A (0 1 0)-oriented surface of orthorhombic HgTl2Se2 (space group Pbam, #55) (film thickness 5.7 Å) was studied in r2SCAN, where its mean nearest-neighbour (NN) spacing equals 2.639 angstrom, its separation of the film's two opposite outermost atomic planes equals 4.391 angstrom and its smallest interatomic separation equals 2.445 angstrom.
A (1 0 0)-oriented surface of layered antiperovskite Na4OI2 (film thickness 6.9 Å) was studied in HSE06, where its mean nearest-neighbour (NN) spacing equals 2.558 angstrom, its separation of the film's two opposite outermost atomic planes equals 4.795 angstrom and its smallest interatomic separation equals 2.243 angstrom.
A (0 0 1)-oriented surface of monoclinic Mo3W4 (space group C2/m, #12) (film thickness 15.6 Å) was studied in r2SCAN, where its mean nearest-neighbour (NN) spacing equals 2.657 angstrom, its separation of the film's two opposite outermost atomic planes equals 14.48 angstrom and its smallest interatomic separation equals 2.555 angstrom.
A sheet of rhombohedral TaZr3S8 (space group R-3m, #166) (3 ML) was studied in r2SCAN+D3(BJ), where its mean nearest-neighbour (NN) spacing equals 2.504 angstrom, its geometric thickness (center to center of the outermost atoms) equals 14.85 angstrom and its average interlayer spacing equals 5.939 angstrom.
A (1 1 0)-oriented surface of monoclinic In2Co3O8 (space group C2/m, #12) (film thickness 4.9 Å) was studied in r2SCAN, where its mean nearest-neighbour (NN) spacing equals 1.861 angstrom, its separation of the film's two opposite outermost atomic planes equals 3.824 angstrom and its smallest interatomic separation equals 1.722 angstrom.
A sheet of trigonal SbTeBr (space group P3m1, #156) (2 ML) was studied in r2SCAN+D3(BJ), where its mean nearest-neighbour (NN) spacing equals 2.981 angstrom, its geometric thickness (center to center of the outermost atoms) equals 10.16 angstrom and its average interlayer spacing equals 6.653 angstrom.
A (11-20)-oriented surface of hexagonal ordered ZrSb0.5P0.5 (space group P63/mmc, #194) (film thickness 7.6 Å) was studied in r2SCAN, where its mean nearest-neighbour (NN) spacing equals 2.621 angstrom, its separation of the film's two opposite outermost atomic planes equals 6.224 angstrom and its smallest interatomic separation equals 2.505 angstrom.
A sheet of monoclinic palladium(II) selenite (space group C2/m, #12) (2 ML) was studied in rVV10, where its mean nearest-neighbour (NN) spacing equals 1.808 angstrom, its geometric thickness (center to center of the outermost atoms) equals 10.66 angstrom and its average interlayer spacing equals 6.200 angstrom.
Within r2SCAN, a (11-20)-oriented surface of rhombohedral GaPd2La (space group R-3m, #166) (film thickness 8.8 Å) is found to have a mean nearest-neighbour (NN) spacing of 2.677 angstrom, a separation of the film's two opposite outermost atomic planes of 6.488 angstrom and a smallest interatomic separation of 2.546 angstrom.
A (10-10)-oriented surface of hexagonal NbTiSi (space group P-62m, #189) (film thickness 17.6 Å) was studied in r2SCAN, where its mean nearest-neighbour (NN) spacing equals 2.573 angstrom, its separation of the film's two opposite outermost atomic planes equals 16.16 angstrom and its smallest interatomic separation equals 2.483 angstrom.
Within PBEsol, the (11-20) surface of Fe2CoNi3 (space group P-3m1) (7.4 Å film) is found to have a mean nearest-neighbour (NN) spacing of 2.378 angstrom, a separation of the film's two opposite outermost atomic planes of 6.124 angstrom and a smallest interatomic separation of 2.311 angstrom.
Within r2SCAN, the (100) surface of Ag8In (space group I4/mmm) (8.7 Å film) is found to have a mean nearest-neighbour (NN) spacing of 2.844 angstrom, a separation of the film's two opposite outermost atomic planes of 7.109 angstrom and a smallest interatomic separation of 2.835 angstrom.
Within r2SCAN, a (11-20)-oriented surface of hexagonal K6AsBi (space group P-6m2, #187) (film thickness 14.9 Å) is found to have a mean nearest-neighbour (NN) spacing of 3.402 angstrom, a separation of the film's two opposite outermost atomic planes of 12.95 angstrom and a smallest interatomic separation of 3.222 angstrom.
A (010) film of Ga2Sr2BaSi2 (thickness t ≈ 12 Å (ordered-cell indices), Ca substitution at the outermost Ba sites) was studied in PBEsol, where its mean nearest-neighbour (NN) spacing equals 2.809 angstrom, its geometric thickness (center to center of the outermost atoms) equals 9.815 angstrom and its distance from a substituted site to the nearest host atom in the film equals 3.069 angstrom.
A (1 0 0)-oriented surface of monoclinic AgPt2B (space group P21/m, #11) (film thickness 11.2 Å) was studied in r2SCAN, where its mean nearest-neighbour (NN) spacing equals 2.290 angstrom, its separation of the film's two opposite outermost atomic planes equals 10.25 angstrom and its smallest interatomic separation equals 2.043 angstrom.
A (1 1 0)-oriented surface of cubic IrFr3F6 (space group Fm-3m, #225) (film thickness 10.2 Å) was studied in HSE06, where its mean nearest-neighbour (NN) spacing equals 2.321 angstrom, its separation of the film's two opposite outermost atomic planes equals 9.297 angstrom and its smallest interatomic separation equals 2.005 angstrom.
Within PBEsol, a (110) film of CuPd8 (parent-cubic {100} orientation, thickness of about 12 Å, with replacement of the outermost palladium by gold) is found to have a mean nearest-neighbour (NN) spacing of 2.702 angstrom, a geometric thickness (center to center of the outermost atoms) of 9.825 angstrom and a distance from a substituted site to the nearest host atom in the film of 2.754 angstrom.
Within r2SCAN, a (1 0 0)-oriented surface of monoclinic Y5SiSe5 (space group C2/m, #12) (film thickness 6.1 Å) is found to have a mean nearest-neighbour (NN) spacing of 2.822 angstrom, a separation of the film's two opposite outermost atomic planes of 4.411 angstrom and a smallest interatomic separation of 2.757 angstrom.
A (1 1 0)-oriented surface of tetragonal Ir3Ru (space group P4/mmm, #123) (film thickness 3.8 Å) was studied in r2SCAN, where its mean nearest-neighbour (NN) spacing equals 2.550 angstrom, its separation of the film's two opposite outermost atomic planes equals 1.780 angstrom and its smallest interatomic separation equals 2.530 angstrom.
A (10-10)-oriented surface of AlTa2C MAX phase (film thickness 5.3 Å) was studied in r2SCAN, where its mean nearest-neighbour (NN) spacing equals 2.280 angstrom, its separation of the film's two opposite outermost atomic planes equals 5.851 angstrom and its smallest interatomic separation equals 2.138 angstrom.
Within PBEsol, a (1 0 0)-oriented surface of monoclinic ordered Ga0.6Al0.4Sb (space group C2, #5) (film thickness 19.4 Å) is found to have a mean nearest-neighbour (NN) spacing of 2.661 angstrom, a separation of the film's two opposite outermost atomic planes of 18.25 angstrom and a smallest interatomic separation of 2.623 angstrom.
A (1 1 0)-oriented surface of tetragonal Ir8Ti (space group I4/mmm, #139) (film thickness 11.5 Å) was studied in r2SCAN, where its mean nearest-neighbour (NN) spacing equals 2.658 angstrom, its separation of the film's two opposite outermost atomic planes equals 9.432 angstrom and its smallest interatomic separation equals 2.615 angstrom.
Within r2SCAN, the (100) surface of SrMg2Ir2 (space group I4/mmm) (10.9 Å film) is found to have a mean nearest-neighbour (NN) spacing of 2.649 angstrom, a separation of the film's two opposite outermost atomic planes of 8.979 angstrom and a smallest interatomic separation of 2.407 angstrom.
Within r2SCAN, a (10-10)-oriented surface of hexagonal Cu6La2Sr (space group P6/mmm, #191) (film thickness 6.4 Å) is found to have a mean nearest-neighbour (NN) spacing of 2.650 angstrom, a separation of the film's two opposite outermost atomic planes of 4.170 angstrom and a smallest interatomic separation of 2.439 angstrom.
Within r2SCAN, a (0001)-oriented surface of hexagonal copper diselenide (space group P63/mmc, #194) (film thickness 9.7 Å) is found to have a mean nearest-neighbour (NN) spacing of 2.457 angstrom, a separation of the film's two opposite outermost atomic planes of 7.387 angstrom and a smallest interatomic separation of 2.374 angstrom.
A (11-20)-oriented surface of rhombohedral Al5Ag2Ni (space group R3m, #160) (film thickness 4.3 Å) was studied in PBEsol (remark: doubtful: the cells may differ in a second way, such as a distortion that only some of them made, so their differences needn't come from the stated change), where its mean nearest-neighbour (NN) spacing equals 2.560 angstrom.
The (100) surface of In3N2P (space group Imm2) (7.4 Å film) was studied in r2SCAN, where its mean nearest-neighbour (NN) spacing equals 2.176 angstrom, its separation of the film's two opposite outermost atomic planes equals 6.764 angstrom and its smallest interatomic separation equals 2.064 angstrom.
Within r2SCAN, a (1 0 1)-oriented surface of tetragonal Ti2Ge (space group I4/mcm, #140) (film thickness 11.7 Å) is found to have a mean nearest-neighbour (NN) spacing of 2.611 angstrom, a separation of the film's two opposite outermost atomic planes of 10.28 angstrom and a smallest interatomic separation of 2.559 angstrom.
The (100) surface of La2Ni2Au (space group Cmmm) (7.8 Å film) was studied in r2SCAN, where its mean nearest-neighbour (NN) spacing equals 2.587 angstrom, its separation of the film's two opposite outermost atomic planes equals 5.811 angstrom and its smallest interatomic separation equals 2.366 angstrom.
Within r2SCAN, the (110) surface of SrV3O8 (space group C2/m) (14.0 Å film) is found to have a mean nearest-neighbour (NN) spacing of 1.755 angstrom, a separation of the film's two opposite outermost atomic planes of 12.10 angstrom and a smallest interatomic separation of 1.597 angstrom.
The (11-20) surface of Zr3NbN4 (space group R-3m) (6.4 Å film) was studied in r2SCAN, where its mean nearest-neighbour (NN) spacing equals 2.138 angstrom, its separation of the film's two opposite outermost atomic planes equals 4.839 angstrom and its smallest interatomic separation equals 2.080 angstrom.
A (0 1 0)-oriented surface of monoclinic RhAsP (space group P21/c, #14) (film thickness 11.8 Å) was studied in r2SCAN, where its mean nearest-neighbour (NN) spacing equals 2.298 angstrom, its separation of the film's two opposite outermost atomic planes equals 10.42 angstrom and its smallest interatomic separation equals 2.196 angstrom.